crystal  symmetry  case  theory  remark  result
HfTi2VO8  P2/m  -  PET-OMat-S (machine-learned potential)  -  volume 11.1 Å³/atom
Al₄AsSb₃(0 1 0) surface  Cm  t_film = 4.3 Å  DFT (PBEsol)  -  mean distance to the nearest neighbour 2.522 Å; distance between the film's outermost nuclei 2.872 Å; shortest distance between two atoms 2.403 Å
IrNiCuAl3  P4mm  (110) surface, 8.4 Å film  BLYP  -  density of states within about 0.2 eV of the Fermi level 0.386 states/eV per atom
barium sulfide (BaS)  P6₃/mmc  (112̄0) facet, t_film = 4.4 Å  MACE-MPA-0 (machine-learned potential)  -  surface energy 0.42 J/m2
TaZrN  P4/nmm  (100) surface, 4.6 Å film  PET-OMAD-S (machine-learned potential)  -  surface energy 2.26 J/m2
intermetallic Fe₄Co(101̄1) surface  R3̄m  t_film = 8.3 Å  DFT (PBE)  doubtful: it includes the strain energy of another functional's geometry  surface energy 3.57 J/m2
D022 Pt₃V(1 0 0) surface  -  t_film = 3.8 Å  DFT (PBEsol)  -  work function 5.45 eV
La2Pd4CdPb  P-3m1  (10-10) surface, 8.1 Å film  revPBE  doubtful: it includes the strain energy of another functional's geometry  surface energy 1.03 J/m2